Simulation summary

Formula, Space group, System, Theory, Remark, Result
HfRuNiZn, Pmmm, -, rSCAN, -, density of states within about 0.2 eV of the Fermi energy 0.203 states/eV per atom; Fermi velocity averaged over the Fermi surface 4.430 10⁵ m/s
CdSn2As2, R-3m, -, HSE12s, -, density of states within about 0.2 eV of the Fermi energy 0.249 states/eV per atom
VSiGe, P3212, -, r²SCAN, -, density of states within about 0.2 eV of the Fermi energy 0.535 states/eV per atom
TiRuNiAl, F-43m, -, r²SCAN, -, density of states within about 0.2 eV of the Fermi energy 0.720 states/eV per atom; Fermi velocity averaged over the Fermi surface 3.359 10⁵ m/s; direction-averaged Drude plasma frequency 4.288 eV; direction-averaged ρλ 9.752 10⁻¹⁶ Ω m²
Ta5W, P-3m1, at 4 GPa, rev-vdW-DF2, -, density of states within about 0.2 eV of the Fermi energy 1.121 states/eV per atom
T′-lanthanum cuprate, -, "+3% biaxial strain in the (110) plane, other dimensions held", HSE, -, "density of states within about 0.2 eV of the Fermi energy 0.087 states/eV per atom; energy relative to the unstrained structure 24.69 meV atom⁻¹; average in-plane normal stress (+ tensile, − compressive) 8.604 GPa"
Cu2HgSnSTe3, Cm, -, SG4, -, density of states within about 0.2 eV of the Fermi energy 0.081 states/eV per atom
SrYPt2Ga2, P-3m1, -, r²SCAN+SOC, -, density of states within about 0.2 eV of the Fermi energy 0.474 states/eV per atom
Ba2AuCu, P4/mmm, -, MS1, -, density of states within about 0.2 eV of the Fermi energy 0.875 states/eV per atom
Ta2Cu, I4/mcm, -, optB86b-vdW, -, density of states within about 0.2 eV of the Fermi energy 0.734 states/eV per atom
LaYGa2Si2, P-3m1, -, rev-vdW-DF2, -, density of states within about 0.2 eV of the Fermi energy 0.233 states/eV per atom
HfNbNi, Ima2, -, HSE, -, density of states within about 0.2 eV of the Fermi energy 0.758 states/eV per atom
AuCu I, -, -1.6% uniaxial strain along [001], r²SCAN, -, density of states within about 0.2 eV of the Fermi energy 0.287 states/eV per atom
Ga2NSb, Pmc21, -2.4% uniaxial strain along [100], HSE, -, density of states within about 0.2 eV of the Fermi energy 0.164 states/eV per atom; energy relative to the unstrained structure 3.077 meV atom⁻¹; uniaxial normal stress (compression negative) -2.055 GPa
MnFe2In, Fm-3m, -, LDA, not the ground state, density of states within about 0.2 eV of the Fermi energy 0.646 states/eV per atom; Fermi velocity averaged over the Fermi surface 1.632 10⁵ m/s; degree of spin polarisation around EF 76.95 %; largest local spin magnetic moment μ_spin 2.509 Bohr magnetons
MgNiPtZn, F-43m, -, r²SCAN, "doubtful: the cells may be in different spin or electronic states, so their differences needn't come from the stated change", density of states within about 0.2 eV of the Fermi energy 0.456 states/eV per atom; Fermi velocity averaged over the Fermi surface 5.545 10⁵ m/s; direction-averaged Drude plasma frequency 6.116 eV; direction-averaged ρλ 9.417 10⁻¹⁶ Ω m²
TiRhAl4, Cmmm, -, r²SCAN, -, density of states within about 0.2 eV of the Fermi energy 0.640 states/eV per atom
Ti2Rh, I4/mmm, "-3% uniaxial strain along [001], other dimensions held", r²SCAN, -, density of states within about 0.2 eV of the Fermi energy 0.429 states/eV per atom; Fermi velocity averaged over the Fermi surface 4.317 10⁵ m/s; energy relative to the unstrained structure 11.54 meV atom⁻¹; uniaxial normal stress (compression negative) -8.393 GPa
Nb2SiP, P4mm, -, r²SCAN-L, -, density of states within about 0.2 eV of the Fermi energy 0.504 states/eV per atom; Fermi velocity averaged over the Fermi surface 4.126 10⁵ m/s
Ta2Se, P4/nmm, -, HSE, -, density of states within about 0.2 eV of the Fermi energy 0.596 states/eV per atom
Ti2AgH2, I4/mmm, -, LDA, -, density of states within about 0.2 eV of the Fermi energy 0.646 states/eV per atom
γ-molybdenum monocarbide, -, -1% biaxial strain in the (0001) plane, GGA-PBEsol, -, "density of states within about 0.2 eV of the Fermi energy 0.208 states/eV per atom; Fermi velocity averaged over the Fermi surface 5.724 10⁵ m/s; energy relative to the unstrained structure 5.163 meV atom⁻¹; average in-plane normal stress (+ tensile, − compressive) -8.377 GPa"
Mn3FeAl4, P4/mmm, +3% biaxial strain in the (110) plane, GGA-PBEsol, -, "density of states within about 0.2 eV of the Fermi energy 0.819 states/eV per atom; largest local spin magnetic moment μ_spin 2.191 Bohr magnetons; energy relative to the unstrained structure 18.13 meV atom⁻¹; average in-plane normal stress (+ tensile, − compressive) 6.964 GPa"
ZrFe2Ga, Fm-3m, on the lattice of TiFe2Ga, GGA-PBEsol, -, density of states within about 0.2 eV of the Fermi energy 1.060 states/eV per atom; Fermi velocity averaged over the Fermi surface 2.161 10⁵ m/s; degree of spin polarisation around EF -55.73 %; largest local spin magnetic moment μ_spin 0.386 Bohr magnetons
V7Pt, Im-3m, -, GGA-PBEsol, -, density of states within about 0.2 eV of the Fermi energy 0.918 states/eV per atom; Voigt–Reuss–Hill shear modulus 72.32 GPa; isotropic Young's modulus in the Voigt–Reuss–Hill (VRH) scheme 195.7 GPa; elastic constant C11 364.9 GPa; elastic constant C12 149.6 GPa; elastic constant C44 55.13 GPa
L21 TiRu2Al, -, -, HSEsol+SOC, -, density of states within about 0.2 eV of the Fermi energy 0.683 states/eV per atom; Fermi velocity averaged over the Fermi surface 4.014 10⁵ m/s
1T-TaSe2, P-3m1, +1% uniaxial strain along [1-100], r²SCAN+rVV10, -, density of states within about 0.2 eV of the Fermi energy 0.527 states/eV per atom; Fermi velocity averaged over the Fermi surface 5.168 10⁵ m/s; energy relative to the unstrained structure 0.982 meV atom⁻¹; uniaxial normal stress (compression negative) 1.297 GPa
ZnNbF6, P312, at 15 GPa, LDA, -, density of states within about 0.2 eV of the Fermi energy 1.120 states/eV per atom
YScTe, P4/nmm, -, HSE12, "doubtful: the average over energy may be far from the value at the Fermi level itself, and can even change the other way", density of states within about 0.2 eV of the Fermi energy 0.631 states/eV per atom
PdCu, R-3m, -, LDA, -, density of states within about 0.2 eV of the Fermi energy 0.469 states/eV per atom; Fermi velocity averaged over the Fermi surface 6.234 10⁵ m/s; direction-averaged Drude plasma frequency 6.562 eV; basal-plane Drude plasma energy ħω_p 6.918 eV; ωp ∥ c 5.785 eV; direction-averaged ρλ 8.314 10⁻¹⁶ Ω m²
Sc2NiZn, Amm2, on the lattice of Y2NiZn, r²SCAN+rVV10, -, density of states within about 0.2 eV of the Fermi energy 0.991 states/eV per atom; Fermi velocity averaged over the Fermi surface 2.685 10⁵ m/s
tungsten digermanide, I4/mmm, -, WC, -, density of states within about 0.2 eV of the Fermi energy 0.282 states/eV per atom; Fermi velocity averaged over the Fermi surface 4.486 10⁵ m/s